{"formula": "bromellite (BeO)", "case": "point defect P_Be", "xc": "DFT (r2SCAN)", "m_loc(P), q = 0, PAW-sphere projection [μ_B]": 0.36, "m_loc(P), q = -2, PAW-sphere projection [μ_B]": 0.37}
{"formula": "monoclinic InAl₇N₈", "sg": "Cm", "case": "point defect P_N, ordered compound, not a random alloy, Wyckoff site 2a, 4 × Al at d_avg = 1.94 Å", "xc": "DFT (r2SCAN)", "remark": "this charge state isn't settled", "m_loc(P), q = +3, PAW-sphere projection [μ_B]": 0.24, "m_loc(P), q = +1, PAW-sphere projection [μ_B]": 0.28}